Relaxed structures from a DFT study of these cases:
- an O vacancy with added H and F near the interface of amorphous Al2O3 on amorphous SiO2
- an O vacancy near the interface of amorphous Al2O3 on amorphous SiO2

They can include metastable forms and reference structures, such as a clean host or a free molecule. Learned potentials proposed many of the starting structures, and made any amorphous part.

A periodic cell (Al52FHO147Si35), relaxed in r2SCAN:
236
Lattice="11 0 0 0 11 0 0 0 24.3453" pbc="T T T"
Al 2.41 8.377 0.031
Al 5.335 0.973 0.146
Al 2.517 2.916 0.132
O 2.876 6.315 0.166
Si 7.149 7.394 0.214
O 4.223 8.64 0.328
O 1.081 1.937 0.358
Si 8.921 5.129 0.394
O 4.076 2.156 0.521
Al 6.018 4.79 0.566
O 2.446 10.245 0.59
Al 0.959 0.189 0.727
Al 10.542 2.795 0.806
O 9.424 1.55 1.089
O 7.672 4.325 1.127
O 6.092 6.521 1.143
Al 9.863 7.729 1.223
O 8.109 8.289 1.218
O 9.552 6.004 1.644
Al 3.899 9.917 1.631
O 5.138 0.165 1.743
O 2.643 3.746 1.747
O 1.873 7.959 1.678
Al 2.387 6.267 1.907
O 5.451 4.102 2.066
Al 4.168 2.963 2.188
O 10.937 3.545 2.355
Al 8.513 1.262 2.488
O 0.659 10.845 2.466
O 10.518 8.532 2.575
O 7.502 10.839 2.736
O 5.776 8.487 2.845
Al 7.403 9.102 2.776
Al 5.446 6.779 2.874
Al 1.273 9.163 2.857
Al 7.133 4.096 2.989
Al 10.328 5.123 3.002
O 1.194 5.538 2.988
O 7.102 2.261 3.087
O 3.707 6.419 3.134
Al 1.519 3.682 3.195
O 3.076 9.832 3.181
Al 5.936 0.856 3.253
O 4.433 1.989 3.626
O 8.78 4.287 3.721
Al 0.35 0.86 3.872
O 9.647 1.386 3.855
O 1.667 2.001 3.883
O 6.397 5.629 3.898
O 8.366 8.442 4.07
O 10.081 6.298 4.275
Al 10.178 8.025 4.306
O 2.804 4.061 4.399
O 0.96 8.548 4.5
Al 3.025 5.762 4.727
Al 3.856 10.291 4.683
O 5.554 10.82 4.676
Al 3.178 2.349 4.987
Al 9.374 2.528 5.194
O 10.865 3.462 5.301
Al 9.096 5.25 5.348
O 0.282 10.911 5.42
O 3.014 0.563 5.599
O 3.53 8.836 5.641
Al 6.194 5.971 5.737
O 4.39 5.716 5.795
Al 7.842 8.251 5.769
O 7.964 6.435 6.011
O 6.056 7.784 6.046
Al 1.847 8.345 5.97
O 8.367 3.707 6.081
O 1.973 6.586 6.057
Al 6.466 0.053 6.237
O 9.822 8.392 6.169
O 7.954 10.067 6.157
Al 9.693 10.486 6.31
O 9.476 1.317 6.517
Al 1.616 0.178 6.59
O 6.509 1.692 6.623
O 3.504 2.997 6.696
O 10.293 5.567 6.694
Al 10.99 4.016 6.939
Al 4.711 8.525 6.902
O 6.083 4.63 7.031
Al 7.086 3.192 7.142
Al 4.322 4.578 7.254
O 5.603 9.998 7.307
O 1.644 9.543 7.371
Al 9.833 6.988 7.604
O 1.204 1.515 7.666
O 1.523 4.28 7.702
Al 1.85 6.002 7.768
Al 10.402 1.434 8.069
O 10.059 10.63 8.124
Al 2.488 2.832 8.254
O 10.099 3.192 8.283
O 3.53 5.914 8.327
O 0.482 6.993 8.453
O 8.776 8.18 8.562
O 3.968 8.766 8.555
O 8.752 5.77 8.754
O 7.344 3.324 8.97
O 4.192 3.659 9.014
Al 2.393 9.404 9.031
Al 5.627 9.605 9.044
Al 8.806 9.835 9.004
Al 8.947 4.115 9.272
Al 7.705 7.034 9.39
O 7.266 10.447 9.435
O 6.198 7.96 9.691
O 4.959 0.079 9.813
Al 5.796 3.659 9.843
O 1.866 2.713 9.978
Al 3.705 5.372 10.112
O 2.362 10.826 10.111
O 10.514 1.327 10.182
O 1.761 5.465 10.243
Al 0.681 6.892 10.223
H 10.434 2.303 10.388
O 5.582 5.292 10.439
O 1.883 8.223 10.351
Al 6.508 0.669 10.597
F 9.62 10.01 10.712
O 9.737 3.968 10.859
Al 1.806 1.266 10.974
O 7.767 6.708 11.128
O 8.105 1.118 11.227
O 5.858 2.426 11.153
O 3.983 6.88 11.168
O 10.303 7.306 11.155
Si 9.537 0.538 11.335
Al 1.54 3.984 11.303
Al 5.843 6.968 11.255
Al 4.013 10.712 11.252
Si 2.875 7.953 11.686
O 3.299 4.109 11.761
O 5.734 10.897 12.047
Si 9.048 7.037 12.115
O 3.583 9.285 12.102
O 3.195 0.995 12.177
O 0.955 2.293 12.248
O 7.568 3.961 12.284
Si 9.156 4.218 12.376
Si 6.38 2.978 12.656
O 0.842 4.858 12.662
O 10.22 0.542 12.768
O 1.903 7.294 12.775
O 6.036 7.764 12.822
O 9.292 5.698 12.983
O 8.608 8.241 13.105
Si 10.815 1.963 13.39
O 9.709 3.106 13.386
O 5.288 3.913 13.399
Si 3.675 4.02 13.356
Si 6.083 0.235 13.595
O 6.782 1.712 13.589
Si 1.563 5.929 13.604
Si 3.281 1.088 13.829
Si 7.123 8.407 13.811
O 3.134 2.672 14.116
O 2.997 5.285 14.113
O 6.96 10.018 14.143
O 4.664 0.442 14.349
O 2.119 0.199 14.497
O 0.583 6.382 14.781
O 0.139 1.715 14.931
O 7.12 7.714 15.272
Si 1.065 0.605 15.663
Si 10.925 6.508 16.231
O 0.234 10.35 16.185
O 9.744 5.421 16.472
O 10.293 7.983 16.468
O 1.849 1.288 16.866
Si 6.867 7.833 16.861
O 5.374 7.298 17.186
O 1.107 6.272 17.293
Si 10.662 9.319 17.297
O 7.079 9.41 17.315
O 8.135 1.176 17.633
O 7.759 6.715 17.62
O 1.729 3.738 17.664
Si 8.806 5.505 17.802
O 3.192 8.338 17.904
O 8.16 4.002 18.001
O 9.428 9.971 18.085
Si 7.944 10.577 18.104
Si 1.879 2.224 18.164
Si 1.855 5.235 18.256
O 3.407 5.701 18.253
Si 4.209 7.122 18.263
O 0.7 8.958 18.462
Si 7.988 2.503 18.631
O 3.303 2.001 18.904
O 9.741 6.047 19.015
Si 2.199 8.985 18.998
O 0.74 1.742 19.232
O 6.502 2.261 19.266
O 2.604 10.506 19.263
O 7.263 10.74 19.575
O 1.114 5.204 19.706
O 4.734 7.268 19.806
O 9.04 2.407 19.884
Si 3.318 0.764 19.956
Si 6.32 0.923 20.189
O 4.817 0.371 20.265
Si 10.677 5.711 20.298
O 2.349 8.086 20.335
Si 0.78 1.373 20.831
Si 3.692 7.506 21.039
O 9.738 4.673 21.095
O 10.945 0.067 21.248
O 2.363 1.192 21.219
Si 9.567 3.108 21.266
O 0.007 6.816 21.389
O 0.052 2.562 21.639
O 6.633 1.304 21.693
O 3.408 6.174 21.891
O 4.33 8.62 22.015
O 9.919 8.944 22.153
O 8.536 2.828 22.472
Si 10.116 10.491 22.54
Si 0.032 7.851 22.617
O 8.689 0.21 22.75
Si 7.716 1.487 22.864
O 1.542 8.347 22.904
O 2.51 4.045 23.21
Si 3.447 5.343 23.277
Si 5.074 9.124 23.328
O 5.13 10.697 23.372
O 6.495 8.346 23.469
O 4.976 4.885 23.583
O 8.033 6.209 23.854
O 10.896 10.52 23.933
O 10.529 7.323 24.059
O 6.868 1.703 24.217
O 10.04 4.17 24.184

A periodic cell (Al52FHO147Si35, charge +1, net moment 1 μB), relaxed in r2SCAN:
236
Lattice="11 0 0 0 11 0 0 0 24.3453" pbc="T T T"
Al 2.396 8.388 0.028
Al 5.355 0.989 0.134
Al 2.514 2.91 0.132
O 2.88 6.333 0.177
Si 7.137 7.406 0.232
O 4.202 8.683 0.344
O 1.065 1.948 0.363
Si 8.913 5.144 0.403
O 4.083 2.158 0.513
Al 6.014 4.804 0.576
O 2.393 10.274 0.586
Al 0.897 0.206 0.735
Al 10.534 2.804 0.83
O 7.667 4.337 1.137
O 9.453 1.535 1.155
O 6.082 6.533 1.167
Al 9.859 7.75 1.211
O 8.101 8.3 1.235
O 9.555 6.028 1.644
Al 3.846 9.988 1.601
O 5.14 0.178 1.74
O 1.868 7.979 1.681
O 2.65 3.722 1.756
Al 2.392 6.296 1.914
O 5.451 4.107 2.077
Al 4.179 2.952 2.179
O 10.932 3.543 2.389
Al 8.513 1.26 2.538
O 0.63 10.856 2.485
O 10.515 8.528 2.581
Al 7.416 9.092 2.804
O 7.5 10.833 2.767
Al 5.447 6.77 2.899
O 5.807 8.461 2.938
Al 1.261 9.181 2.851
Al 7.14 4.099 2.991
Al 10.33 5.141 2.991
O 1.203 5.538 2.973
O 7.097 2.264 3.1
Al 1.529 3.681 3.186
O 3.703 6.426 3.158
O 3.071 9.858 3.172
Al 5.936 0.855 3.253
O 4.429 1.988 3.631
O 8.772 4.351 3.701
Al 0.333 0.872 3.892
O 9.611 1.35 3.939
O 1.667 1.995 3.888
O 6.383 5.613 3.931
O 8.387 8.418 4.09
O 10.139 6.275 4.314
Al 10.193 8.002 4.308
O 2.784 4.062 4.425
O 0.968 8.555 4.496
Al 3.029 5.757 4.741
Al 3.867 10.286 4.67
O 5.559 10.825 4.685
Al 3.169 2.341 4.984
Al 9.114 5.197 5.337
Al 9.396 2.4 5.35
O 10.873 3.326 5.396
O 0.268 10.901 5.439
O 3.016 0.543 5.601
O 3.551 8.815 5.62
O 4.392 5.718 5.817
Al 6.209 5.945 5.755
Al 7.869 8.223 5.786
Al 1.862 8.335 5.948
O 8.001 6.401 6.032
O 8.366 3.652 6.074
O 1.976 6.588 6.08
O 6.092 7.741 6.129
Al 6.486 0.032 6.236
O 9.84 8.361 6.183
O 7.971 10.036 6.176
Al 9.716 10.424 6.381
Al 1.613 0.163 6.575
O 9.496 1.234 6.679
O 6.535 1.663 6.653
O 3.51 2.973 6.7
O 10.294 5.486 6.713
Al 4.72 8.519 6.887
Al 10.975 3.936 7.005
O 6.082 4.608 7.046
Al 7.092 3.174 7.161
Al 4.313 4.565 7.259
O 1.662 9.52 7.341
O 5.606 9.986 7.294
Al 9.792 6.917 7.581
O 1.251 1.456 7.71
O 1.525 4.244 7.708
Al 1.814 5.967 7.778
Al 10.472 1.344 8.242
O 10.097 10.499 8.185
Al 2.5 2.816 8.262
O 3.501 5.89 8.337
O 10.118 3.119 8.367
O 0.442 6.974 8.44
O 8.715 8.114 8.52
O 3.969 8.746 8.529
O 8.717 5.703 8.758
O 7.341 3.298 8.981
O 4.2 3.638 9.006
Al 2.393 9.375 8.995
Al 5.631 9.593 9.027
Al 8.8 9.747 9.035
Al 8.964 4.054 9.33
Al 7.686 6.971 9.394
O 7.264 10.4 9.432
O 6.184 7.923 9.648
O 4.974 0.1 9.752
Al 5.797 3.664 9.833
O 1.873 2.714 9.972
O 2.383 10.826 10.004
Al 3.678 5.347 10.122
O 10.795 1.029 10.2
O 1.709 5.461 10.224
Al 0.644 6.891 10.211
O 1.861 8.214 10.304
O 5.582 5.297 10.416
Al 6.528 0.678 10.55
Al 1.603 1.212 10.843
F 9.476 9.941 10.801
O 9.72 4.102 10.914
O 8.182 1.208 11.039
O 5.868 2.429 11.133
O 7.75 6.728 11.138
O 3.965 6.872 11.143
Si 9.595 0.57 11.152
Al 5.819 6.974 11.237
O 10.278 7.333 11.151
Al 3.959 10.775 11.158
Al 1.488 3.971 11.269
Si 2.865 7.962 11.637
O 3.275 4.142 11.711
O 3.595 9.304 11.978
O 5.722 10.926 11.987
O 3.063 0.985 12.097
Si 9.027 7.082 12.122
O 0.856 2.276 12.235
O 7.534 4.007 12.301
Si 9.116 4.3 12.402
Si 6.367 2.986 12.639
O 0.842 4.845 12.668
O 1.886 7.311 12.727
O 10.079 0.565 12.797
O 6.007 7.789 12.795
O 9.256 5.771 13.035
O 8.576 8.31 13.085
Si 3.639 4.034 13.311
H 9.508 0.048 13.416
Si 10.8 2.11 13.435
O 9.648 3.183 13.442
O 5.244 3.873 13.383
Si 6.034 0.259 13.541
O 6.806 1.702 13.535
Si 1.561 5.949 13.581
Si 3.196 1.108 13.736
Si 7.08 8.433 13.796
O 3.035 2.692 14.03
O 3.005 5.317 14.07
O 6.92 10.054 14.109
O 4.603 0.501 14.249
O 2.055 0.223 14.45
O 0.592 6.411 14.759
O 0.064 1.703 14.941
O 7.085 7.748 15.252
Si 1.048 0.61 15.661
Si 10.938 6.516 16.218
O 0.206 10.357 16.165
O 9.764 5.422 16.45
O 10.298 7.99 16.453
O 1.841 1.308 16.839
Si 6.864 7.845 16.854
O 5.381 7.302 17.198
O 1.126 6.281 17.27
Si 10.659 9.319 17.297
O 7.085 9.421 17.305
O 8.146 1.18 17.619
O 7.776 6.722 17.574
O 1.725 3.746 17.652
Si 8.817 5.51 17.778
O 3.198 8.338 17.905
O 8.172 4.007 17.976
O 9.429 9.971 18.086
Si 7.946 10.585 18.104
Si 1.878 2.234 18.154
Si 1.86 5.242 18.247
O 3.414 5.701 18.253
Si 4.214 7.123 18.272
O 0.71 8.968 18.447
Si 7.993 2.512 18.615
O 3.304 2.006 18.881
O 9.746 6.061 18.992
Si 2.206 8.992 18.995
O 0.74 1.736 19.215
O 6.505 2.272 19.243
O 2.609 10.514 19.248
O 7.267 10.756 19.573
O 1.112 5.217 19.692
O 4.731 7.271 19.818
Si 3.321 0.774 19.942
O 9.041 2.416 19.871
Si 6.319 0.943 20.176
O 4.82 0.384 20.252
Si 10.674 5.723 20.281
O 2.347 8.1 20.337
Si 0.784 1.385 20.821
Si 3.684 7.512 21.046
O 9.728 4.69 21.076
O 2.368 1.205 21.203
Si 9.573 3.123 21.248
O 10.948 0.088 21.262
O 0.006 6.825 21.377
O 0.065 2.591 21.612
O 6.622 1.342 21.68
O 3.396 6.182 21.9
O 4.316 8.624 22.031
O 9.914 8.954 22.13
O 8.557 2.834 22.465
Si 10.1 10.497 22.532
Si 0.023 7.862 22.602
O 8.671 0.214 22.73
Si 7.716 1.504 22.844
O 1.531 8.357 22.903
O 2.502 4.058 23.228
Si 3.441 5.354 23.286
Si 5.063 9.14 23.336
O 5.127 10.713 23.368
O 6.479 8.358 23.493
O 4.97 4.898 23.596
O 8.016 6.22 23.869
O 10.848 10.513 23.946
O 10.512 7.337 24.046
O 6.887 1.717 24.211
O 10.03 4.174 24.209

A periodic cell (Al52FHO147Si35, charge +2), relaxed in r2SCAN:
236
Lattice="11 0 0 0 11 0 0 0 24.3453" pbc="T T T"
Al 2.394 8.381 0.021
Al 5.365 0.99 0.121
Al 2.519 2.914 0.108
O 2.873 6.349 0.166
Si 7.122 7.406 0.213
O 4.197 8.698 0.341
O 1.069 1.955 0.359
Si 8.913 5.151 0.396
O 4.089 2.158 0.491
Al 6.007 4.806 0.552
O 2.373 10.279 0.581
Al 0.881 0.214 0.727
Al 10.539 2.807 0.827
O 7.665 4.339 1.124
O 9.467 1.532 1.164
O 6.08 6.531 1.165
Al 9.842 7.761 1.197
O 8.08 8.305 1.221
O 9.546 6.039 1.644
Al 3.826 10.008 1.577
O 5.134 0.18 1.732
O 2.66 3.715 1.747
O 1.864 7.974 1.678
Al 2.394 6.295 1.903
O 5.454 4.103 2.061
Al 4.189 2.938 2.156
O 10.934 3.533 2.398
Al 8.508 1.243 2.528
O 0.615 10.852 2.481
O 10.502 8.524 2.575
Al 7.412 9.075 2.801
Al 1.251 9.181 2.83
O 7.493 10.817 2.768
Al 5.455 6.748 2.894
Al 7.145 4.082 2.966
Al 10.338 5.141 2.971
O 1.216 5.528 2.97
O 5.815 8.433 2.983
O 7.096 2.251 3.096
Al 5.935 0.84 3.242
Al 1.54 3.665 3.167
O 3.709 6.406 3.154
O 3.065 9.854 3.155
O 4.429 1.978 3.621
O 8.773 4.345 3.688
Al 0.321 0.866 3.886
O 9.588 1.306 3.95
O 1.673 1.97 3.868
O 6.382 5.587 3.943
O 8.388 8.398 4.091
O 10.152 6.252 4.32
Al 10.192 7.981 4.29
O 2.776 4.035 4.435
O 0.962 8.544 4.479
Al 3.869 10.258 4.646
Al 3.04 5.727 4.719
O 5.555 10.811 4.681
Al 3.163 2.304 4.958
Al 9.116 5.158 5.314
Al 9.386 2.329 5.373
O 10.888 3.204 5.423
O 0.248 10.872 5.435
O 3.006 0.501 5.593
O 3.549 8.775 5.588
O 4.382 5.7 5.839
Al 6.212 5.908 5.755
Al 7.873 8.19 5.781
Al 1.862 8.298 5.913
O 8.37 3.61 6.069
O 8.027 6.369 6.053
O 1.968 6.554 6.052
O 6.105 7.695 6.157
O 9.842 8.328 6.179
O 7.956 9.993 6.2
Al 6.471 10.995 6.234
Al 9.708 10.381 6.379
Al 1.603 0.098 6.554
O 9.47 1.181 6.717
O 6.524 1.622 6.667
O 3.517 2.925 6.691
O 10.308 5.407 6.7
Al 4.709 8.479 6.853
Al 10.96 3.845 7.01
O 6.083 4.572 7.045
Al 7.092 3.135 7.149
Al 4.311 4.521 7.258
O 1.66 9.452 7.328
O 5.564 9.954 7.28
Al 9.754 6.845 7.54
O 1.252 1.371 7.709
O 1.508 4.165 7.718
Al 1.769 5.894 7.705
Al 2.503 2.731 8.212
O 10.091 10.439 8.179
Al 10.486 1.261 8.273
O 10.125 3.037 8.391
O 3.426 5.814 8.356
O 0.42 6.873 8.434
O 8.694 8.052 8.494
O 3.96 8.648 8.5
O 8.69 5.644 8.725
O 7.359 3.23 8.971
O 4.236 3.598 9.003
Al 2.381 9.258 8.987
Al 5.616 9.521 9.004
Al 8.78 9.688 9.003
Al 8.967 4.006 9.305
Al 7.687 6.917 9.392
O 7.243 10.356 9.374
O 6.184 7.865 9.655
Al 5.829 3.583 9.835
O 4.946 10.96 9.805
O 1.976 2.555 9.923
O 2.343 10.679 10.027
Al 3.72 5.264 10.101
O 10.771 0.929 10.22
Al 0.609 6.772 10.2
O 1.624 5.325 10.35
O 1.859 8.067 10.289
O 5.615 5.227 10.403
Al 6.539 0.541 10.597
F 9.456 9.795 10.686
Al 1.568 1.091 10.834
O 9.727 4.127 10.873
O 8.216 1.008 11.113
O 5.888 2.307 11.109
O 7.756 6.664 11.133
O 3.979 6.775 11.133
O 10.274 7.271 11.148
Al 1.599 3.777 11.204
Al 5.836 6.9 11.248
Al 3.924 10.627 11.205
Si 9.648 0.384 11.266
Si 2.833 7.807 11.633
O 3.312 4.092 11.724
O 3.508 9.161 12.038
O 5.692 10.8 12.018
O 3.01 0.851 12.108
O 0.909 2.318 12.124
Si 9.027 7.025 12.123
O 7.519 3.908 12.222
Si 9.075 4.24 12.345
Si 6.395 2.859 12.617
O 10.339 0.13 12.691
O 1.844 7.023 12.656
O 6.017 7.688 12.817
O 9.28 5.696 13.009
O 0.938 4.466 13.101
O 8.574 8.239 13.094
O 9.687 3.132 13.331
Si 3.723 3.959 13.314
H 9.947 10.506 13.317
O 5.309 3.785 13.367
O 6.794 1.595 13.533
Si 0.262 2.937 13.497
Si 6.017 0.157 13.569
Si 3.173 1.018 13.742
Si 1.669 5.838 13.756
Si 7.081 8.349 13.829
O 3.07 2.626 13.981
O 3.145 5.252 14.118
O 6.891 9.957 14.141
O 4.576 0.413 14.254
O 1.999 0.232 14.493
O 0.403 2.179 14.886
O 0.717 6.389 14.877
O 7.111 7.688 15.291
Si 1.004 0.841 15.625
O 10.961 10.703 16.072
Si 10.969 6.645 16.295
O 10.415 8.167 16.337
O 9.764 5.579 16.464
O 1.845 1.34 16.876
Si 6.863 7.873 16.89
O 5.388 7.301 17.213
Si 10.648 9.534 17.191
O 7.053 9.466 17.293
O 1.092 6.394 17.406
O 8.144 1.231 17.622
O 1.685 3.806 17.642
O 7.795 6.8 17.658
Si 8.829 5.575 17.811
O 3.212 8.375 17.865
O 8.211 4.057 17.962
O 9.393 9.991 18.07
Si 7.922 10.634 18.097
Si 1.865 2.295 18.172
Si 1.846 5.282 18.295
O 3.401 5.732 18.256
Si 4.203 7.155 18.275
O 0.784 9.237 18.269
Si 8.008 2.566 18.617
O 3.288 2.104 18.912
Si 2.23 9.088 18.927
O 9.773 6.081 19.024
O 0.731 1.779 19.227
O 6.519 2.346 19.247
O 2.703 10.574 19.238
O 7.246 10.813 19.566
O 1.12 5.194 19.746
O 4.686 7.322 19.825
O 9.043 2.466 19.884
Si 3.332 0.856 19.957
Si 6.331 1.019 20.185
O 4.828 0.494 20.292
Si 10.684 5.729 20.319
O 2.293 8.166 20.269
Si 0.777 1.418 20.829
Si 3.611 7.568 21.028
O 9.716 4.723 21.121
O 2.357 1.238 21.216
O 10.937 0.118 21.262
Si 9.574 3.152 21.272
O 0.03 6.842 21.391
O 0.066 2.622 21.63
O 6.643 1.408 21.69
O 3.34 6.228 21.884
O 4.253 8.664 22.028
O 9.911 8.969 22.117
O 8.58 2.851 22.506
Si 10.091 10.512 22.523
Si 0.023 7.887 22.602
O 8.659 0.22 22.733
Si 7.728 1.523 22.861
O 1.531 8.383 22.897
O 2.502 4.074 23.217
Si 3.428 5.38 23.258
Si 5.046 9.145 23.317
O 5.148 10.715 23.358
O 6.449 8.334 23.464
O 4.961 4.935 23.574
O 8.014 6.223 23.862
O 10.831 10.518 23.943
O 10.512 7.354 24.043
O 6.9 1.722 24.234
O 10.047 4.191 24.225

A periodic cell (Al52FHO147Si35, charge +2), relaxed in r2SCAN:
236
Lattice="11 0 0 0 11 0 0 0 24.3453" pbc="T T T"
Al 2.401 8.35 0.029
Al 5.368 0.99 0.138
Al 2.534 2.91 0.14
O 2.884 6.329 0.187
Si 7.137 7.41 0.248
O 1.089 1.948 0.374
Si 8.934 5.154 0.404
O 4.206 8.671 0.373
O 4.099 2.158 0.536
Al 6.036 4.808 0.573
O 2.383 10.256 0.581
Al 0.897 0.202 0.707
Al 10.561 2.815 0.819
O 7.691 4.343 1.149
O 9.486 1.543 1.154
O 6.084 6.535 1.184
Al 9.864 7.757 1.207
O 8.097 8.287 1.275
Al 3.836 10.008 1.576
O 9.579 6.03 1.655
O 1.843 7.951 1.683
O 5.148 0.174 1.752
O 2.671 3.738 1.773
Al 2.402 6.278 1.922
O 5.479 4.11 2.086
Al 4.202 2.961 2.186
O 10.966 3.555 2.386
Al 8.528 1.254 2.513
O 0.649 10.853 2.466
O 10.491 8.549 2.587
Al 7.423 9.096 2.827
Al 1.266 9.178 2.83
O 7.509 10.835 2.76
Al 5.457 6.753 2.906
Al 7.165 4.092 2.981
Al 10.353 5.144 2.999
O 1.236 5.543 3.047
O 5.839 8.432 3.024
O 7.126 2.259 3.116
Al 5.959 0.852 3.247
Al 1.553 3.679 3.205
O 3.713 6.421 3.164
O 3.09 9.845 3.163
O 4.463 1.987 3.639
O 8.799 4.326 3.708
Al 0.361 0.876 3.852
O 9.63 1.319 3.924
O 1.696 1.99 3.903
O 6.406 5.606 3.949
O 8.393 8.558 4.192
O 10.108 6.298 4.31
Al 10.197 8.023 4.304
O 2.817 4.051 4.446
O 0.975 8.545 4.477
Al 3.01 5.759 4.731
Al 3.908 10.244 4.654
O 5.61 10.809 4.7
Al 3.207 2.329 4.981
Al 9.402 2.41 5.299
Al 9.13 5.181 5.33
O 10.868 3.357 5.354
O 0.342 10.894 5.396
O 3.082 0.519 5.597
O 3.549 8.781 5.613
O 4.378 5.761 5.825
Al 6.208 5.939 5.751
Al 7.887 8.191 5.855
Al 1.851 8.329 5.934
O 8.027 6.39 6.049
O 8.365 3.636 6.067
O 1.949 6.589 6.104
O 6.116 7.723 6.214
O 9.878 8.399 6.176
Al 6.426 0.025 6.288
Al 9.835 10.434 6.319
Al 1.669 0.158 6.549
O 7.979 10.005 6.529
O 9.543 1.224 6.619
O 6.553 1.635 6.731
O 3.535 2.956 6.703
O 10.297 5.465 6.724
Al 4.68 8.458 6.902
Al 10.973 3.902 6.986
O 6.073 4.602 7.019
Al 7.093 3.179 7.155
Al 4.303 4.574 7.249
O 1.65 9.515 7.33
O 5.511 9.965 7.289
Al 9.751 6.874 7.593
O 1.271 1.437 7.678
O 1.526 4.218 7.676
Al 1.786 5.94 7.785
O 10.058 10.491 8.146
Al 2.507 2.802 8.245
Al 10.502 1.306 8.252
O 10.105 3.086 8.341
O 3.482 5.889 8.328
O 8.617 8.098 8.41
Al 8.47 9.828 8.395
O 0.388 6.939 8.486
O 3.909 8.716 8.542
O 8.704 5.721 8.779
O 7.345 3.326 8.96
O 4.217 3.654 8.997
Al 2.34 9.367 9.006
Al 5.531 9.59 9.037
Al 8.97 4.048 9.306
Al 7.641 6.998 9.377
O 7.18 10.38 9.352
O 6.131 7.921 9.648
O 4.925 0.119 9.738
Al 5.812 3.674 9.827
O 1.893 2.695 9.933
O 2.331 10.808 10.005
O 10.785 0.991 10.122
Al 3.673 5.303 10.11
O 1.708 5.4 10.169
Al 0.68 6.804 10.227
O 1.798 8.197 10.322
O 5.595 5.314 10.394
Al 6.535 0.665 10.517
Al 1.546 1.219 10.821
O 8.213 1.175 10.838
F 9.493 9.886 10.834
O 9.764 4.174 10.86
Si 9.598 0.487 11.132
O 5.878 2.418 11.094
O 3.922 6.841 11.128
O 7.76 6.762 11.115
Al 5.766 6.975 11.231
H 10.303 8.448 11.182
Al 3.94 10.805 11.158
Al 1.486 3.917 11.282
O 10.286 7.467 11.257
Si 2.857 7.956 11.636
O 3.281 4.133 11.68
O 3.632 9.284 11.899
O 5.733 10.921 11.954
O 3.015 0.972 12.088
O 0.866 2.33 12.178
O 7.555 3.997 12.204
Si 8.9 7.061 12.221
Si 9.145 4.257 12.357
O 10.107 0.584 12.648
Si 6.39 2.982 12.597
O 0.831 4.948 12.57
O 1.872 7.357 12.744
O 5.991 7.753 12.792
O 9.271 5.737 13.004
O 8.524 8.29 13.152
Si 10.723 1.958 13.313
O 5.268 3.885 13.325
Si 3.657 4.035 13.283
O 9.667 3.151 13.369
Si 6.034 0.271 13.515
O 6.83 1.7 13.479
Si 1.557 5.963 13.576
Si 3.174 1.119 13.731
Si 7.006 8.434 13.842
O 3.045 2.709 14.001
O 3.009 5.326 14.019
O 6.832 10.036 14.126
O 4.604 0.543 14.2
O 2.072 0.208 14.454
O 0.062 1.673 14.841
O 0.582 6.388 14.756
O 7.021 7.725 15.273
Si 1.005 0.608 15.623
Si 10.931 6.508 16.227
O 0.205 10.342 16.159
O 9.753 5.417 16.447
O 10.291 7.981 16.445
O 1.78 1.327 16.805
Si 6.841 7.838 16.886
O 5.364 7.287 17.224
O 1.125 6.276 17.268
Si 10.648 9.316 17.289
O 7.065 9.414 17.318
O 8.124 1.176 17.627
O 1.71 3.748 17.645
O 7.768 6.715 17.579
Si 8.807 5.5 17.779
O 3.18 8.328 17.92
O 8.159 4 17.977
Si 1.85 2.229 18.13
O 9.414 9.964 18.076
Si 7.934 10.582 18.11
Si 1.85 5.235 18.252
O 3.402 5.693 18.276
Si 4.194 7.117 18.294
O 0.687 8.953 18.449
Si 7.978 2.507 18.62
O 3.284 1.988 18.842
O 9.738 6.05 18.99
Si 2.181 8.988 19.001
O 0.721 1.745 19.208
O 6.493 2.273 19.261
O 2.582 10.511 19.25
O 7.257 10.754 19.583
O 1.102 5.21 19.696
O 4.717 7.275 19.837
Si 3.305 0.775 19.922
O 9.027 2.413 19.877
O 4.802 0.384 20.248
Si 6.304 0.938 20.183
Si 10.664 5.716 20.279
O 2.33 8.107 20.354
Si 0.775 1.39 20.809
O 9.719 4.689 21.085
Si 3.666 7.514 21.055
O 2.361 1.222 21.188
Si 9.56 3.121 21.248
O 10.955 0.08 21.253
O 10.997 6.819 21.375
O 0.046 2.578 21.621
O 6.597 1.327 21.698
O 3.385 6.18 21.909
O 4.301 8.608 22.064
O 9.905 8.951 22.127
O 8.54 2.843 22.47
Si 10.098 10.496 22.514
Si 0.01 7.855 22.595
O 8.672 0.22 22.72
Si 7.712 1.503 22.837
O 1.517 8.34 22.92
O 2.509 4.055 23.242
Si 3.447 5.351 23.286
Si 5.056 9.134 23.353
O 5.097 10.707 23.397
O 6.484 8.374 23.52
O 4.974 4.899 23.611
O 8.009 6.22 23.887
O 10.834 10.511 23.939
O 10.486 7.327 24.039
O 6.905 1.704 24.228
O 10.049 4.184 24.209
